{"formula": "clean Cu(111)", "case": "reaction [C5H4N]* + Ru(chd)(CO)3 → [C5H4N]Ru(chd)(CO)2* + CO (Ru(chd)(CO)3 = tricarbonyl(1,3-cyclohexadiene)ruthenium) at a full inhibitor layer of pyridine (bound by pyridine → C5H4N* + ½ H2; 4.7 per nm²), in-plane cell area 1.48 nm²", "xc": "rev-vdW-DF2//r²SCAN+rVV10", "remark": "not checked against measurements; a surface atom is drawn up, over an unknown barrier; from a constrained structure, not a true saddle", "transition-state energy (relative to the separated reactants) [eV]": 2.95, "activation barrier (from the adsorbed state) [eV]": 3.32}
{"formula": "β-Si₃N₄(0001) (surface groups per nm²: 6.0 Si-H, 6.0 NH)", "case": "reaction N-H* + Ru(EtCp)2 → N-Ru(EtCp)* + EtCpH (Ru(EtCp)2 = bis(ethylcyclopentadienyl)ruthenium), in-plane cell area 1.50 nm²", "xc": "rev-vdW-DF2//r²SCAN+rVV10", "remark": "not checked against measurements; other bonds change too", "reaction energy (from the separated reactants to the separated products) [eV]": 1.42}
{"formula": "OH-terminated amorphous Al₂O₃ (7.2 OH nm⁻²)", "case": "reaction MoCl5 → MoCl4* + Cl* at a full inhibitor layer of phenylphosphonic acid (bound by PhPO3H2 + OH* → PC6H6O3* + H2O; 3.6 per nm²), less one molecule per cell,, in-plane cell area 1.11 nm²", "xc": "rev-vdW-DF2//r²SCAN+rVV10", "remark": "not checked against measurements; one patch of a glass that a learned potential made; the reference layer relaxed to a lower form; the slab has a lower form", "reaction energy (from the separated reactants to the adsorbed products) [eV]": 0.99}
{"formula": "TiN(111) surface with a full O monolayer at bulk-continuation N sites, one in three O present as O-H", "case": "reaction Ru(cymene)(chd) → C16H21Ru* + H* (by C-H scission; Ru(cymene)(chd) = (1,3-cyclohexadiene)(p-cymene)ruthenium), in-plane cell area 0.93 nm²", "xc": "r²SCAN+rVV10", "remark": "not checked against measurements", "reaction energy (from the separated reactants to the adsorbed products) [eV]": 0.72}